crystal  symmetry  case  theory  remark  result  lab value
Mo2PbSrO8  I-4, no. 82  -  DFT (PBEsol)  -  energy of formation -2.3 eV/atom  -
NbCr2B4  Immm  -  r2SCAN meta-GGA  -  energy of formation -0.5 eV/atom  -
SnPtZn  F-43m, no. 216  -  MACE-MPA-0 (machine-learned potential)  without LO-TO splitting  top optical phonon 143 cm-1  -
SiS2  P42/nmc  -  MACE-MPA-0+D3(BJ) (machine-learned potential)  -  bulk modulus 33 GPa  -
MgSb2O6  P-31m  -  DFT (PBEsol)  -  bulk modulus 123 GPa  -
Nb9Ta2  C2/m, no. 12  [001] axis strained uniaxially by +4.5%  DFT-LDA  -  density of states within about 0.4 eV of the Fermi level 1.375 states/eV per atom  -
PdK2S2  Pbam, no. 55  -  PET-OMAD-S (machine-learned potential)  -  volume 24 Å³/atom  -
NiIr2Se4  C2/m  -  r2SCAN meta-GGA  -  volume 18 Å³/atom  -
AuPd5  Cmmm, no. 65  -  DFT (PBEsol)  -  volume 15 Å³/atom  -
CoNi2Rh3Al6  Pm  -  r2SCAN meta-GGA  -  density of states within about 0.4 eV of the Fermi level 0.359 states/eV per atom; spin polarisation near the Fermi level 9.97 %; largest spin moment on one atom 1.067 μB  -
Mg4SnSiO8  P3m1  -  r2SCAN meta-GGA  -  computed smallest direct gap 3.685 eV  -
Sn3ZnIr4Ca2  P-4m2, no. 115  -  DFT (PBEsol)  without LO-TO splitting  top optical phonon 238 cm-1  -
AlGa6As6Sb  R3m, no. 160  biaxially strained by +1.5% in the (11-20) plane  PET-OMat-S+D3(BJ) (machine-learned potential)  -  volume 24 Å³/atom  -
Hg2SnMg2Se5  R3m, no. 160  -  OFR2  -  computed band gap 0.0 eV  -
InRuMg2  P6_3/mmc, no. 194  -  r2SCAN meta-GGA  -  computed band gap 0.0 eV  -
zinc orthosilicate phase II  -  uniaxial ε_[001] = -3%, ε_⊥ = 0  TPSS  doubtful  hole mass (harmonic mean over directions) 2.566 m_e  -
15R-SiC  R3m  +1.6% uniaxial strain along [1-100]  M05  -  computed band gap 3.5 eV  unstrained SiC (15R, R3m): band gap 3.02 eV (0 K)
Ga2CuAgO4  P-6m2  -  B3PW91  -  computed smallest direct gap 3.302 eV  -
Al3AuNi2Y3  P-62m, no. 189  -  SevenNet-0 (machine-learned potential)  -  volume 19 Å³/atom  -
PtCuF4  Immm  -1.5% uniaxial strain along [100]  r²SCAN+D3(BJ)  -  computed band gap 0.0 eV  -
CsBrF2  R-3m, no. 166  -  DFT (PBEsol)  -  volume 31 Å³/atom  -
Mg2NiGaO6  R3  +1% biaxial strain in the (0001) plane  r2SCAN meta-GGA  -  net moment 0.1 μB/atom  -
W3NbC4  Fmm2, no. 42  -  HSE06 hybrid DFT  -  density of states within about 0.2 eV of the Fermi level 0.264 states/eV per atom  -
Zn2Cu2RbAs3  P-4m2, no. 115  -  DFT (PBEsol)  -  volume 20 Å³/atom  -